First-principles data

Y3Ni4Sn2 (C2/m) by r2SCAN -> ΔHf -0.52 eV per atom
ZrAuIn (P63mc) by r2SCAN -> ΔHf -0.54 eV per atom